Cd$_4$Se$_3$S (space group No. 38) by MACE-MPA-0 (machine-learned potential) => alloy formation enthalpy from the P42/mnm parent compounds CdS and CdSe 4.783 meV/atom